First-principles data

| Compound | Functional | Remark | Energy of the defect at the boundary minus that of the same defect in bulk TiN [eV] |
|---|---|---|---|
| diffusion of the interstitial Al along the Σ5 (210)[001] symmetric tilt grain boundary in rock-salt TiN | RPBE | not checked against measurements | -6.69 |